Simulation summary

Compound  System  Functional  Remark  Result
the reaction AlH(N(CH3)2)2* → Al(N(CH3)2)2* + H* on Al-terminated NiAl(100)  -  rev-vdW-DF2  this method puts whole depositions too far uphill  reaction energy (each species adsorbed separately) 0.09 eV
2H-aluminum nitride  hafnium incorporated on the aluminum sublattice neighboring silicon incorporated on the aluminum sublattice, charge +1, spin 1/2, about C1 symmetry, nucleus: Hf with 5 N at 2.02 to 2.76 Å, part of the defect and with the most spin  r2SCAN on HSE06 geometries  hardly checked against measurements for such a metal; sensitive to the k-mesh; rough, as it's sensitive to the k-mesh; the orbital term is left out, and may be large; the isotropic part lacks core polarization  isotropic ¹⁷⁷Hf hyperfine coupling a 22.4 MHz; axial ¹⁷⁷Hf hyperfine coupling b (A∥ = a + 2b) -5.64 MHz
complex formed between RhH(PF3)4 and OH prior to the gas-phase abstraction yielding Rh(PF3)4 and H2O  doublet spin state  ωB97M-V//ωB97X-D3(BJ)  not checked against measurements  enthalpy at 298 K relative to the separated reactants -6.4 kJ/mol
sapphire (alumina)  germanium incorporated on the aluminum sublattice neighboring an oxygen interstitial, ground-state structure at each charge state q  DFT-r2SCAN  not checked against measurements  lowest principal value of the elastic dipole (positive if it expands the crystal) (charge -3, Fermi level at the valence band top) 17.9 eV; middle principal value of the elastic dipole (positive if it expands the crystal) (charge -3, Fermi level at the valence band top) 49.7 eV; highest principal value of the elastic dipole (positive if it expands the crystal) (charge -3, Fermi level at the valence band top) 54.1 eV